{"compound": "Ta(110) with 1/4 ML of substitutional W in the topmost layer", "method": "r²SCAN+rVV10", "remark": "the added element's arrangement is assumed", "Ta d-band center relative to E_F, topmost layer [eV]": 1.19, "W d-band center relative to E_F, topmost layer [eV]": 0.55}